Simulation summary

- B$_3$Gd$_2$LiO$_{10}$Si (space group Pc, #7): an estimate of Ce³⁺'s light (r2SCAN+U ΔSCF and a learned potential's force constants, scaled to measurement) est. Ce(III) 5d-to-4f transition energy in emission 3.22 eV
- lanthanum tungsten oxide (La$_2$W$_2$O$_9$) (space group P2$_1$/c, #14), (0 1 0) surface plane: r²SCAN E$_{surf}$ 0.93 J/m²
- Bi$_{12}$Cu$_6$O$_{14}$Se$_6$Y (space group P4mm, #99): r2SCAN+rVV10 crystal density 9.11 g/cm3, energy relative to competing phases 52 meV atom⁻¹, crystal binding energy relative to isolated atoms 4.05 eV per atom, D(E$_F$) 0.15 per eV per atom
- Ca16HgSn15O48 (space group R3): B3LYP (remark: the magnetic order is undecided) maximum local magnetic moment 0.38 μ_B, volume magnetization μ$_{0M}$ 0.02 T